DFT results

We ran r2SCAN+rVV10 on a bilayer of α-In2Se3 (fourfold side down) sliding from AbBcA BaAcB to AbBcA CbBaC stacking (stacking sequence read from the bottom up, capital letters denote anions) (remark: not checked against measurements; rough, as the gap is nearly or fully closed; a layer's own planes slip at some shifts, so it may keep its form only by symmetry; a change to the β form may be easier than sliding) and found that its sliding barrier (out of AbBcA BaAcB stacking) is 20.86 meV per unit cell, its sliding barrier per area (out of AbBcA BaAcB stacking) is 1.485 meV/Å² and its sliding barrier (out of AbBcA CbBaC stacking) is 20.72 meV per unit cell.